{"formula": "Ag2TcI6", "sg": "R-3", "xc": "HSE06", "density of electronic states g(E) within roughly 0.4 eV on either side of the Fermi level [states/eV per atom]": 0.664}
{"formula": "WNi3", "sg": "I4/mmm", "xc": "PBEsol", "average volume per atom [Å³/atom]": 11.5}
{"formula": "La3Pd2CuIn3", "sg": "P-62m", "case": "(10-10) face, 6.6 Å thick film", "xc": "r2SCAN", "calculated E_gap [eV]": 0.00}
{"formula": "Sn3O4", "sg": "P2_1/c", "case": "substitutional silicon on the tin site (Si_Sn) (3-fold site), site fraction 1/12", "xc": "optB88-vdW", "remark": "doubtful: it includes the strain energy of another functional's geometry", "substitution energy E_sub [eV]": -0.56}
{"formula": "CuInSiO4", "sg": "Imma", "case": "substitutional aluminum on the silicon site (Al_Si), site fraction 1/6", "xc": "r2SCAN", "total spin magnetic moment of the cell [μB]": 1, "maximum spin magnetic moment on a single atom [μB]": 0.243}
{"formula": "Ti2Sn3Se10", "sg": "P-1", "case": "Ge substituting for Sn (site 2 of 2), 1 in 6", "xc": "LDA", "density of electronic states g(E) within roughly 0.4 eV on either side of the Fermi level [states/eV per atom]": 0.441}
{"formula": "Ta2Nb5", "sg": "C2/m", "xc": "MS-B86bl", "density of electronic states g(E) within roughly 0.4 eV on either side of the Fermi level [states/eV per atom]": 1.348}
{"formula": "Ga5NP4", "sg": "Imm2", "xc": "r2SCAN", "average volume per atom [Å³/atom]": 18.2}
{"formula": "rock-salt SnSe", "case": "substitutional bromine on the selenium site (Br_Se), site fraction 1/16", "xc": "r2SCAN", "calculated ε(lowest unoccupied) − ε(highest occupied) [eV]": 0.000}
{"formula": "1T-TiSe2", "sg": "P-3m1", "case": "substitutional hafnium on the titanium site (Hf_Ti), site fraction 1/9", "xc": "TASK", "density of electronic states g(E) within roughly 0.4 eV on either side of the Fermi level [states/eV per atom]": 0.200}
{"formula": "Hf6TiN7", "sg": "I4/mmm", "case": "substitutional carbon on the nitrogen site (C_N) (site 3 of 4), doped with 14.3% carbon", "xc": "r2SCAN", "cell length a [Å]": 3.190, "length of lattice vector c [Å]": 31.58, "average bond length at the dopant site (6 nearest neighbors) [Å]": 2.265, "change in average atomic volume [%]": 1.082}
{"formula": "cubic HgTe", "sg": "F-43m", "case": "substitutional cobalt on the mercury site (Co_Hg), site fraction 1/16", "xc": "r2SCAN", "calculated ε(lowest unoccupied) − ε(highest occupied) [eV]": 0.000}